First-principles data

formula; symmetry; case; functional; surface energy [J/m2]
GaLa2Ni2(010) slab; C2/c; thickness t = 5.5 Å; r²SCAN; 0.97